First-principles data

Crystal & Symmetry & Functional & Mean Bader basin volume V_Bader of Ba [Å³] & Mean Bader basin volume V_Bader of Bi [Å³] & Mean Bader basin volume V_Bader of Sb [Å³] & Mean Bader basin volume V_Bader of P [Å³] \\
\hline
ordered Ba3BiSb0.5P0.5 & P21/c, monoclinic & r2SCAN+rVV10 & 34.9 & 71.7 & 61.0 & 45.4 \\